When Zn4SO3 [P-43m] is calculated with r²SCAN, the average κ$_{L}$ at room temperature (isotopically pure) is 21.67 W/m·K.

When ordered Mg$_{0.5}$Zn$_{0.5}$O [R3m] (under 10 GPa pressure) is calculated with r²SCAN (remark: doubtful: two programs disagree under PBEsol), the average κ$_{L}$ at room temperature (isotopically pure) is 53.40 W/m·K.

When ordered Hg$_{0.25}$Zn$_{0.75}$S [P-43m] is calculated with r²SCAN (remark: doubtful), the average κ$_{L}$ at room temperature (isotopically pure) is 4.389 W/m·K.

When zinc-blende ZnS (+3% axial strain in the [110] direction) is calculated with GGA-PBEsol (remark: doubtful: two programs disagree under PBEsol), the average κ$_{L}$ at room temperature (isotopically pure) is 40.00 W/m·K.

When AlSiO3 [P-31m] is calculated with r²SCAN (remark: doubtful), the average κ$_{L}$ at room temperature (isotopically pure) is 59.64 W/m·K.